| Compound | Space group | System | Method | Remark | Average electron effective mass [m₀] |
|---|---|---|---|---|---|
| calcium cadmium tin oxide CaCdSn$_{2}$O$_{6}$ | R3 | - | mBJ | - | 0.37 |
| In2AlGaO6 | R3 | - | PBE | - | 0.22 |
| Zn$_{2}$Ni$_{2}$TiSiO$_{8}$ | Imm2 | - | r²SCAN+rVV10 | doubtful | 2.71 |
| Na3LiH8N4 | C2 | - | PBEsol | - | 0.47 |
| clinopyroxene MgGeO$_{3}$ | C2/c | - | PBE | - | 0.35 |
| Al$_{2}$In$_{4}$SbAs$_{4}$P | P1 | - | PBEsol | doubtful: the gap is so narrow that the bands may be inverted | 0.04 |
| hafnium tin sulfide HfSn$_{2}$S$_{6}$ | C2/m | sheet, 2L | LDA | - | 1.16 |
| ordered YAl$_{0.5}$Ga$_{0.5}$O$_{3}$ | R-3 | - | r2SCAN | - | 0.58 |